First-principles data

the reaction Cu(hfac)(vtms)* → Cu(CF3C(O)CC(CF3)O)(vtms)* + H* on Al-terminated θ-CuAl2(001) precovered with 21.9 Cu per nm², 1.83 nm² cell, hfac: hexafluoroacetylacetonate, vtms: vinyltrimethylsilane, SiC5H12 by harmonic transition-state theory on optB88-vdW//rev-vdW-DF2 (remark: the same calculation in rev-vdW-DF2 missed its lab check on clean surfaces' barriers; the surface itself rearranges; counts from the reactant's rearranged layer; the top may be too high, as its layer is in a higher form than the reactant's; the layer is metastable; may be too fast, as any rise to the separated fragments isn't counted) => log10 of the reaction probability per collision from the gas (300 °C) -0.2
the reaction CH3CH2I* → CH3CHI* + H* on Ru(0001) precovered with 1.3 hfac per nm², 1.59 nm² cell, hfac: hexafluoroacetylacetonate by harmonic transition-state theory on optB88-vdW//rev-vdW-DF2 (remark: the same calculation in rev-vdW-DF2 missed its lab check on clean surfaces' barriers; any barrier to entering the layer is left out; only an estimate, as no saddle converged; further bonds break past the saddle) => log10 of the reaction probability per collision from the gas (300 °C, if the layer doesn't block it) 0.0
decomposition of surface-bound H<sub>2</sub> to 2 surface-bound hydrogen atoms on Rh(211) already carrying 7.5 O per nm², simulation cell of 1.07 nm² in the surface plane by harmonic transition-state theory on RPBE//rev-vdW-DF2 (remark: any barrier to entering the layer is left out) => log10 of the reaction probability per collision from the gas (300 °C, if the layer doesn't block it) -1.5
the reaction Mo(CH2CHCH2)Cp(CO)2* → MoCp(CO)2* + CH2CHCH2* on Mo(110) precovered with 4.6 O per nm², 1.75 nm² cell by harmonic transition-state theory on RPBE//rev-vdW-DF2 (remark: any barrier to entering the layer is left out; may be too fast, as any rise to the separated fragments isn't counted) => log10 of the reaction probability per collision from the gas (300 °C, if the layer doesn't block it) 0.0
reaction Al(CH3)2Cl* → Al(CH3)Cl* + CH3* on Al/Ni-terminated NiAl(110) precovered with 3.0 Me-amd per nm², 1.64 nm² cell, Me-amd: N,N'-dimethylacetamidinate by harmonic transition-state theory on rev-vdW-DF2 (remark: this method missed its lab check on clean surfaces' barriers; any barrier to entering the layer is left out; may be too fast, as any rise to the separated fragments isn't counted) => log10 of the reaction probability per collision from the gas (300 °C, if the layer doesn't block it) -9.3
surface reaction N<sub>2</sub>H<sub>4</sub>(ads) → 2 NH<sub>2</sub>(ads) on Ir(111) with 1.2 EtCp per nm² coadsorbed, simulation cell of 1.61 nm² in the surface plane by harmonic transition-state theory on r2SCAN+rVV10//rev-vdW-DF2 (remark: the same calculation in rev-vdW-DF2 missed its lab check on clean surfaces' barriers; any barrier to entering the layer is left out) => log10 of the reaction probability per collision from the gas (300 °C, if the layer doesn't block it) 0.0
elementary step Ni(CH<sub>2</sub>CHCH<sub>2</sub>)<sub>2</sub>* → Ni(CH<sub>2</sub>CHCH<sub>2</sub>)* + CH<sub>2</sub>CHCH<sub>2</sub>* over the Ni/Si termination of NiSi(111) after deposition of 7.8 Ni atoms per nm², simulation cell of 1.16 nm² in the surface plane by harmonic transition-state theory on optB88-vdW//rev-vdW-DF2 (remark: the same calculation in rev-vdW-DF2 missed its lab check on clean surfaces' barriers; the barrier may be far too high, as the path may not begin at the reactant's lowest pose; may be too fast, as any rise to the separated fragments isn't counted) => log10 of the reaction probability per collision from the gas (300 °C) 0.0
the reaction AlH(CH3)2* → Al(CH3)2* + H* on Al/Ir-terminated IrAl(110) precovered with 2.9 PF3 per nm², 1.02 nm² cell by harmonic transition-state theory on rev-vdW-DF2 (remark: this method missed its lab check on clean surfaces' barriers; no saddle, as the path falls straight to the products) => log10 of the reaction probability per collision from the gas (300 °C, if the layer doesn't block it) 0.0
the reaction Si2Cl6* → 2 SiCl3* on Si-terminated C54-TiSi2(111) precovered with 1.7 C6H6 per nm², 1.82 nm² cell by harmonic transition-state theory on RPBE//rev-vdW-DF2 (remark: only an estimate, as no saddle converged; may be too fast, as any rise to the separated fragments isn't counted) => log10 of the reaction probability per collision from the gas (300 °C, if the layer doesn't block it) -19.9
reaction MoH2Cp2* → MoH2(cyclo[CCHCHCHCH])(Cp)* + H* on Si-terminated tetragonal MoSi2(112) precovered with 6.1 Cl per nm², simulation cell of 1.65 nm² in the surface plane by harmonic transition-state theory on RPBE//rev-vdW-DF2 (remark: the surface itself rearranges; the layer rearranges into a higher form than its reference, and a lower one may exist; the search may have missed a lower arrangement of the layer; may include a further rebuilding of the surface; may be too fast, as any rise to the separated fragments isn't counted) => log10 of the reaction probability per collision from the gas (300 °C, if the layer doesn't block it) -38.4
decomposition of surface-bound SiH<sub>3</sub>N(CH<sub>3</sub>)<sub>2</sub> to surface-bound SiH<sub>2</sub>N(CH<sub>3</sub>)<sub>2</sub> and H on Si-terminated IrSi(011) (b < a < c) bearing an F precoverage of 5.1 per nm², simulation cell of 1.57 nm² in the surface plane by harmonic transition-state theory on r2SCAN+rVV10//rev-vdW-DF2 (remark: the same calculation in rev-vdW-DF2 missed its lab check on clean surfaces' barriers; any barrier to entering the layer is left out; only an estimate, as no saddle converged; may be too fast, as any rise to the separated fragments isn't counted) => log10 of the reaction probability per collision from the gas (300 °C, if the layer doesn't block it) 0.0
the reaction SiH3N(CH3)2* → SiH2N(CH3)2* + H* on Si-terminated tetragonal WSi2(112) precovered with 12.9 O per nm², 1.24 nm² cell by harmonic transition-state theory on RPBE//rev-vdW-DF2 (remark: the surface itself rearranges; may include a further rebuilding of the surface; any barrier to entering the layer is left out; may be too fast, as any rise to the separated fragments isn't counted) => log10 of the reaction probability per collision from the gas (300 °C, if the layer doesn't block it) -18.1
I elimination from adsorbed SiH<sub>2</sub>I<sub>2</sub> to adsorbed SiH<sub>2</sub>I on Si-terminated RhSi(011) (MnP-type, lattice axes b < a < c) carrying 8.8 Cl/nm², simulation cell of 1.58 nm² in the surface plane by harmonic transition-state theory on rev-vdW-DF2 (remark: this method missed its lab check on clean surfaces' barriers; a lower path may have been missed; any barrier to entering the layer is left out) => log10 of the reaction probability per collision from the gas (300 °C, if the layer doesn't block it) -7.1
splitting of Al(C<sub>2</sub>H<sub>5</sub>)<sub>3</sub>* into Al(C<sub>2</sub>H<sub>5</sub>)<sub>2</sub>* and C<sub>2</sub>H<sub>5</sub>* on the aluminum-terminated (110) face of Al<sub>3</sub>Ti already carrying 7.1 adsorbed bromine atoms per square nanometer, simulation cell of 1.4 nm² in the surface plane by harmonic transition-state theory on RPBE//rev-vdW-DF2 (remark: the layer has a lower arrangement that the search missed; the surface itself rearranges; the search may have missed a lower arrangement of the layer; may include a further rebuilding of the surface; only an estimate, as no saddle converged; may be too fast, as any rise to the separated fragments isn't counted) => log10 of the reaction probability per collision from the gas (300 °C, if the layer doesn't block it) -30.2
the reaction Co(tmeda)Cl2* → Co(CH3N(CH2)CH2CH2N(CH3)CH3)Cl2* + H* on Si-terminated CoSi2(111) precovered with 6.1 Co per nm², 1.49 nm² cell, tmeda: tetramethylethylenediamine by harmonic transition-state theory on r2SCAN+rVV10//rev-vdW-DF2 (remark: the same calculation in rev-vdW-DF2 missed its lab check on clean surfaces' barriers; the barrier may be too high, as the path starts above the reactants' lowest state; may include the slab's own magnetism; may be too fast, as any rise to the separated fragments isn't counted) => log10 of the reaction probability per collision from the gas (300 °C) 0.0
reaction Al(Me-amd)(C2H5)2* → Al(Me-amd)(C2H5)* + C2H5* on Al-terminated RuAl(100), Me-amd: N,N'-dimethylacetamidinate by harmonic transition-state theory on r2SCAN+rVV10//rev-vdW-DF2 (remark: the same calculation in rev-vdW-DF2 missed its lab check on barriers) => log10 of the reaction probability per collision from the gas (300 °C) -0.5